Calculated properties

diamond (carbon), Be on a lattice site complexed with N on a lattice site, charge 0, spin 1/2, about Cs symmetry, nucleus: C with 4 C at 1.53 to 1.56 Å, 2.42 Å from the atom with the most spin, mean of 2 alike by HSE06 hybrid DFT => isotropic ¹³C hyperfine coupling a 20.1 MHz, axial ¹³C hyperfine coupling b (A∥ = a + 2b) 5.35 MHz, net spin on the atom (in its Voronoi cell) 0.038 electrons, net s spin on the atom (in its PAW sphere) 0.004 electrons, net p spin on the atom (in its PAW sphere) 0.027 electrons
3C-silicon carbide, B dopant on a C site complexed with a B dopant on a C site, 3C polytype, charge -1, spin 1/2, about C2v symmetry, nucleus: C with 4 Si at 1.87 to 1.90 Å, 3.11 Å from the atom with the most spin, mean of 4 alike by PBEsol on HSE06 geometries => isotropic ¹³C hyperfine coupling a 1.31 MHz, axial ¹³C hyperfine coupling b (A∥ = a + 2b) 1.20 MHz, net spin on the atom (in its Voronoi cell) 0.010 electrons